Calculations on Ti$_{4}$PdCu (P4/mmm) with DFT (r2SCAN) yield a modulus of rigidity of 58.4 GPa, an elastic modulus (E) of 154 GPa, a Poisson's ratio ν of 0.32, a ρ$_{calc}$ of 6.41 g cm⁻³, a bulk modulus (K) of 143 GPa and a universal anisotropy of 1.2.
With DFT (r2SCAN), we obtain for TiTa$_{2}$Mo$_{3}$ (P4/mmm) a modulus of rigidity of 44.5 GPa, an elastic modulus (E) of 125 GPa, a Poisson's ratio ν of 0.40, a ρ$_{calc}$ of 11.8 g cm⁻³, a bulk modulus (K) of 216 GPa and a universal anisotropy of 0.93.
Calculations on MnSbSe$_{3}$ (Pnma) with r²SCAN+rVV10 yield a modulus of rigidity of 17.4 GPa, an elastic modulus (E) of 45.5 GPa, a Poisson's ratio ν of 0.31, a ρ$_{calc}$ of 5.76 g cm⁻³, a bulk modulus (K) of 38.8 GPa and a universal anisotropy of 0.56.
With DFT (r2SCAN), we obtain for Nb$_{2}$RuPt (P4/mmm) a modulus of rigidity of 93.5 GPa, an elastic modulus (E) of 249 GPa, a Poisson's ratio ν of 0.33, a ρ$_{calc}$ of 12.6 g cm⁻³, a bulk modulus (K) of 247 GPa and a universal anisotropy of 1.1.